First-principles data

- Au<sub>3</sub>GaSn (space group P2<sub>1</sub>/m), (010) surface, thickness t = 8.4 Å: r2SCAN+SOC workfunction 4.70 eV
- Ca<sub>2</sub>Rh (space group I4/mcm), (100) surface, thickness t = 10.4 Å: GGA-PBEsol workfunction 2.61 eV
- NbRh<sub>2</sub>Al, film, in (110) orientation,, roughly 8 Å in thickness, outermost Al sites occupied by Sn: HISS workfunction 4.54 eV
- CaAg2In (space group Fm-3m), (110) surface, 9.8 Å film: GGA-PBEsol (remark: doubtful) workfunction 3.24 eV
- L12 AgCu3 (space group Pm-3m), (111) surface, 4.3 Å film: TM (remark: doubtful) workfunction 4.73 eV
- In3Sb2 (space group P-3m1), (10-10) surface, 12.7 Å film: DFT-LDA workfunction 4.44 eV
- BaPd<sub>8</sub>P<sub>2</sub> (space group C2/m), (001) surface, thickness t = 7.5 Å: GGA-PBEsol workfunction 4.87 eV
- LaIr2PdAl4 (space group R-3m), (10-10) surface, 4.9 Å film: r²SCAN workfunction 3.75 eV
- Cs<sub>2</sub>BiF<sub>6</sub> (space group P-3m1), (10-10) surface, thickness t = 22.4 Å: GGA-PBEsol workfunction 5.16 eV
- YAuAgAl (space group F-43m), (110) surface, thickness t = 4.8 Å: r²SCAN workfunction 3.39 eV
- Sc<sub>4</sub>Pt<sub>2</sub>CuZn (space group R-3m), (11-20) surface, thickness t = 11.5 Å: HSE workfunction 3.71 eV
- Cu5In (space group P-62m), (10-10) surface, 11.9 Å film: DFT-LDA workfunction 4.63 eV